Simulation summary

[ωB97M(2) with measured sublimation enthalpies and rev-vdW-DF2's formation energy of the solid] reaction Ru(acac)3(g) + 4 SiH2I2(g) → RuSi(s) + SiI4(g) + 3 CH3CHO(g) + 2 CH3CCH(g) + 2 SiI2(g) + 3 CO(g) + 9/2 H2(g), acac: acetylacetonate (remark: the same calculation in ωB97M-V missed its lab check): reaction enthalpy at 298 K = 8.03 eV
[r2SCAN] aluminum at the coincidence interface of copper (111) with silicon-terminated 3C-SiC(111), solute replacing the most open Cu atom, one per 0.72 nm², 13:9 surface-cell coincidence, 13.9° rotation, strain on SiC -1.4% and -1.4% (remark: not checked against measurements; an idealized interface, with no sites tried inside the SiC): segregation energy from a substitutional site in bulk Cu (negative if bound) = 0.18 eV
[HSE06] alpha-quartz silica [P3221], Cr-for-Si substitution (CrSi), most stable configuration of each charge state (remark: the supercell may bias an open shell's anisotropy; not checked against measurements): lowest principal value of the elastic dipole (positive if it expands the crystal) (charge -1, Fermi level at the valence band top) = 0.8 eV, middle principal value of the elastic dipole (positive if it expands the crystal) (charge -1, Fermi level at the valence band top) = 1.3 eV, highest principal value of the elastic dipole (positive if it expands the crystal) (charge -1, Fermi level at the valence band top) = 8.1 eV
[rev-vdW-DF2] MoOCl4 on Mo(321) (remark: this method missed its lab check): adsorption energy (negative if bound) = -6.87 eV, formation energy (against Mo(s), HCl(g), H2O(g) and H2(g)) = -7.66 eV
[r2SCAN + T-matrix and Boltzmann transport] β-silicon nitride, La-for-Si substitution (LaSi), q = -1, La relaxed off-site to a vacancy–interstitial-like geometry, no electron–phonon scattering, isotropic average (remark: this method missed its lab check on dopants that give free carriers; the defect's scattering is probably a little low; rough, as it's largely extrapolated to long waves; this method makes the pure crystal's conductivity far too high): lattice thermal conductivity at 300 K (1e21 defects/cm³) = 16.7 W/(m K)
[r2SCAN] a-InGaZnO (In:Ga:Zn = 5:1:3), In atom (bonded to 5 O; 2.69 Å from the defect) at an O vacancy (charge +2; the missing O was bonded to 3 In and 1 Zn; nearest metals In at 2.3 Å, In at 2.7 Å, Zn at 2.7 Å, In at 2.8 Å and In at 3.4 Å) (remark: such values missed their lab check, which had only other elements; a learned potential made the glass; includes a lasting rearrangement of the glass): quadrupole coupling C_Q of ¹¹⁵In = -112 MHz, field-gradient asymmetry η = 0.26
[r2SCAN with semicore states] a-InGaZnO (In:Ga:Zn = 2:1:2), O atom (bonded to 2 In, 1 Ga and 1 Zn at 1.88 to 2.32 Å), sample 3, generated by quenching, no defect introduced (remark: such values missed their lab check; a learned potential made the glass): quadrupole coupling C_Q of ¹⁷O = 3.11 MHz
[B3LYP-D4/C-PCM] oxidative attack of aqueous HO2⁻ on the Si–H bond of SiF3-H, reactants plus 3 explicit H2O, etchant conc. 1 M, multistep oxidative route (remark: this method missed its lab check): Gibbs energy rise at 25 °C (between the two points that set ωB97M-V's barrier) = 65.0 kJ/mol
[r2SCAN+rVV10] clean (0001) facet of Ru, reaction [C4H9S]* + Ru(C6H6)(chd) → [C4H9S]Ru(C6H6)* + chd (Ru(C6H6)(chd) = (benzene)(1,3-cyclohexadiene)ruthenium) at a full inhibitor layer of butanethiol (bound by BuSH → C4H9S* + ½ H2; 5.7 per nm²), surface cell area 1.57 nm² (remark: not checked against measurements; from a constrained structure, not a true saddle): transition-state energy (relative to the separated reactants) = 6.46 eV, activation barrier (from the adsorbed state) = 7.01 eV
[harmonic transition-state theory on RPBE//rev-vdW-DF2] CH3C(O)CHC(CH2)O* + O* → CH2C(O)CHC(CH2)O* + OH* on Pt(111) (remark: the barrier may be too low, as DFT didn't follow the whole path): log10 of the forward rate constant in s⁻¹ (200 °C, per site at unit coverages) = 0.2, log10 of the forward rate constant in s⁻¹ (300 °C, per site at unit coverages) = 2.3, log10 of the forward rate constant in s⁻¹ (400 °C, per site at unit coverages) = 3.7, log10 of the backward rate constant in s⁻¹ (300 °C, per site at unit coverages) = 5.0
[HSE06] zinc-blende GeSi, interstitial K atom (K_i) (remark: a lower state may be missing; this method missed its lab check): highest stable charge = 1 e, lowest stable charge = 0.00 e
[r2SCAN] trigonal lithium niobate, B-for-Li substitution (BLi): distance from the B atom to its nearest neighbour, O (charge +2) = 1.40 Å, displacement of the B atom from the lattice site (charge +2) = 0.71 Å, distance from the B atom to its nearest neighbour, O (charge +1) = 1.39 Å, displacement of the B atom from the lattice site (charge +1) = 0.69 Å
[RPBE//rev-vdW-DF2] rhodium acetylacetonate Rh(acac)2 on rhodium (111) precovered with silicon at 15.9 atoms/nm², 1.57 nm² cell, acac: acetylacetonate (remark: the same calculation in rev-vdW-DF2 missed its lab check on clean surfaces): formation energy (against Rh(s), CH4(g), H2O(g) and H2(g)) = 12.58 eV
[r2SCAN + Boltzmann transport with a constant mean free path] Pd3S [Cmcm], r2SCAN-relaxed structure, b < c < a (remark: not checked against measurements): transverse orbital magnetoresistance Δρ/ρ (averaged over three axes, with field times mean free path at 100 T nm) = 3.9 %, transverse orbital magnetoresistance Δρ/ρ (averaged over three axes, with field times mean free path at 1000 T nm) = 68 %, longitudinal orbital magnetoresistance Δρ/ρ (averaged over three axes, with field times mean free path at 100 T nm) = 1.8 %, longitudinal orbital magnetoresistance Δρ/ρ (averaged over three axes, with field times mean free path at 1000 T nm) = 29 %
[r2SCAN+rVV10] freestanding (111)-oriented cubic fluorite CeO2 (Fm-3m) film 8 cation layers thick, unpassivated (remark: not checked against measurements; the k-mesh can miss a band edge): ionisation energy (mean of both faces) = 6.62 eV, electron affinity (mean of both faces) = 4.50 eV, computed band gap (counting any surface states) = 2.13 eV
[LC-ωPBE-D3(BJ)/SMD//B3LYP-D4] the aqueous reaction H3PO4 + Si(OH)3(OAl(OH)2(H2O)) → Si(OH)3(OP(O)(OH)2) + Al(OH)3(H2O), undissociated molecules at 1 mol/L in pure water, no explicit solvent (remark: checked against only a few measurements): Gibbs energy of reaction at 25 °C = 23.5 kJ/mol
[r2SCAN+rVV10] rs-ZnO with 4.17 cation% Li and 4.17 cation% In, zero stress, one Zn44Li2In2O48 special quasirandom structure (SQS): mean Bader charge of Zn = 1.33 e, mean Bader charge of In = 1.93 e, mean Bader charge of Li = 0.91 e, mean Bader charge of O = -1.34 e
[PBEsol + defect scattering theory] nickel monoaluminide (NiAl) [Pm-3m], Ge-for-Al substitution (GeAl) (remark: not checked against measurements): residual resistivity in the dilute limit = 0.669 μΩ cm per at.%
[r2SCAN with spin–orbit coupling] cubic perovskite NbBaO3, crystal structure from r2SCAN: product ρλ of resistivity and mean free path (constant mean free path) = 15.4 ×10⁻¹⁶ Ω m²
[r2SCAN] amorphous InGaZnO4, O atom (neighbours Ga at 1.84 Å (which has 4 O), Zn at 1.91 Å (4 O), Zn at 1.91 Å (4 O); 3.47 Å from the defect) at an O vacancy holding one H (charge -1; as H on metal; the missing O was bonded to 2 Ga and 1 Zn; nearest metals In at 2.0 Å, In at 2.1 Å, In at 2.4 Å, Ga at 2.8 Å and Ga at 3.5 Å) (remark: not checked against measurements; a learned potential made the glass; it may ionize in a larger cell; metals trap two of the electrons, and in HSE06 such forms are almost never as stable as charge +1; without the cell's charged background, about 0.2 eV higher per unit of positive charge; with the core hole its sign may differ): initial-state O 1s binding-energy shift (relative to its element's mean in the defect-free film) = -0.49 eV, initial-state O 1s binding-energy shift (relative to the same atom without the defect) = -0.95 eV
[r2SCAN ΔSCF on r2SCAN+rVV10 geometries] (111) face of TiN with NH filling all positions of the missing next nitrogen layer, Cl atom (in Cl3Hf; bonded to Hf; accepting an H bond from N; one of 3 alike) of the adsorbed product of the step N-H* + HfCl4 → N-HfCl3* + HCl, at a coverage of 1.08/nm² (remark: its lab check passed, but had no case like this; an idealized termination; the product may have lower forms): core-level Cl 2p3/2 binding energy (from the Fermi level, calibrated to one measured line) = 198.58 eV
[r2SCAN + T-matrix and Boltzmann transport] c-boron nitride, W-for-B substitution (WB), q = +1, S = 2/2, without phonon–carrier scattering, n_def = 1×10²⁰ cm⁻³ (remark: this method missed its lab check on dopants that give free carriers; the defect's scattering is probably a little low; leaves out scattering by the defect's spin or reorientation): lattice thermal conductivity at 200 K = 296 W/(m K), lattice thermal conductivity at 400 K = 270 W/(m K), lattice thermal conductivity at 600 K = 239 W/(m K)
[HSE06] bixbyite indium(III) oxide, Co-for-In substitution (CoIn), charge +1, spin 1/2, on the In site with 6 O at a mean 2.18 Å, about S6 symmetry, nucleus: In with 6 O at 2.11 to 2.22 Å, 3.82 Å from the atom with the most spin, mean of 6 alike (remark: the isotropic part lacks core polarization): isotropic ¹¹⁵In hyperfine coupling a = 34.4 MHz, axial ¹¹⁵In hyperfine coupling b (A∥ = a + 2b) = 0.68 MHz
[optB88-vdW//rev-vdW-DF2] HCN* decomposition into CH* and N* on iridium (111) precovered with 5.8 CH nm⁻², supercell area of 1.03 nm² (remark: not checked against measurements): reaction energy (each species adsorbed separately) = -0.34 eV
[PBEsol] Hf0.5Zr0.5O2 + 6.25 at.% Al + 6.25 at.% Ta (cation basis), orthorhombic Pbca, antipolar, zero stress, one Hf14Zr14Al2Ta2O64 special quasirandom structure (SQS) (remark: not checked against measurements): shortest edge of the pseudocubic cell = 4.973 Å, middle edge of the pseudocubic cell = 5.034 Å, longest edge of the pseudocubic cell = 5.202 Å
[r2SCAN] amorphous form of Ga2O3, O atom (bonded to 3 Ga; 2.50 Å from the defect) at an O vacancy holding one H (charge +1; as H on metal; the missing O was bonded to 3 Ga; nearest metals Ga at 1.7 Å, Ga at 1.8 Å, Ga at 2.4 Å, Ga at 3.0 Å and Ga at 3.1 Å) (remark: not checked against measurements; a learned potential made the glass; includes a lasting rearrangement of the glass; without the cell's charged background, about 0.2 eV higher per unit of positive charge; with the core hole its sign may differ): initial-state O 1s binding-energy shift (relative to its element's mean in the defect-free film) = -0.28 eV, initial-state O 1s binding-energy shift (relative to the same atom without the defect) = 0.32 eV
[r2SCAN+rVV10] (2×1) Si(001) with H termination everywhere else, band of the antisymmetric deformation of GeH3 bonded to Ge (2 modes per cell) at the reacting site after the step GeH4(g) → GeH3* + H* (at the two atoms of one dimer (bare Ge and bare Ge)), 2.4 nm² surface cell (remark: not checked against measurements; this method's intensities are noisy on Si and Ge, and weak ones by twofold or more; the product may have lower forms): infrared intensity (per cell, field normal to the surface) = 2.2 km/mol
[PBE0-D3(BJ)/SMD//B3LYP-D4] TaO(OH)2–OTaO(OH)2 + H3O⁺(aq) (Ta–O acid hydrolysis, Ta2O5 cluster model), microsolvated by 6 additional H2O, c(etchant) = 1 mol/L, bond hydrolysis (remark: this method missed its lab check; the metal has fewer neighbors than in many solids, so may react far more easily than its film; the metal may hold too few waters; ωB97M-V's barriers on metals are below measured ones; forms with a further bridge, which can be much lower, were left out): Gibbs energy barrier at 25 °C (largest rise from the reactants or any minimum reached first) = 85.3 kJ/mol, log10 of the Eyring rate per bond in s⁻¹ (25 °C, 1 mol/L of etchant) = -2.2
[rev-vdW-DF2] Al3Ta [I4/mmm], (213) surface, outer planes as cut: Al/Ta/Al/Al at depths of 0.0/0.4/0.7/1.1 Å, axes: 3.8 × 3.8 × 8.6 Å (remark: not checked against measurements): surface energy (at mid-range chemical potentials) = 2.17 J/m2, surface energy (Al-poor limit) = 2.14 J/m2, surface energy (Al-rich limit) = 2.21 J/m2
[PBEsol on HSE06 geometries] HZO (HfZrO4) [Pc], vacancy on the O sublattice (VO), polar orthorhombic phase, Hf and Zr in alternate (001) planes, charge -1, spin 1/2, on the O site with 2 Hf and 2 Zr at a mean 2.19 Å, about C1 symmetry, nucleus: Hf with 7 O at 2.04 to 2.23 Å, 3.93 Å from the atom with the most spin (remark: hardly checked against measurements for such a metal; the isotropic part lacks core polarization): isotropic ¹⁷⁷Hf hyperfine coupling a = 7.49 MHz, axial ¹⁷⁷Hf hyperfine coupling b (A∥ = a + 2b) = 0.35 MHz
[PBEsol] polar orthorhombic (Pca21) HfO2 with Sn on 18.8% of the cation sites, zero stress, one Hf26Sn6O64 special quasirandom structure (SQS) (remark: not checked against measurements): lattice constant a = 5.254 Å, lattice constant b = 5.014 Å, lattice constant c = 5.056 Å
[RPBE] H at the Σ11 (113)[1-10] symmetric tilt grain boundary of fcc Al, Γ = 1/0.93 atoms/nm² (remark: the same calculation in r2SCAN missed its lab check): segregation energy from an interstitial site in bulk Al (negative if bound) (most stable site) = -0.17 eV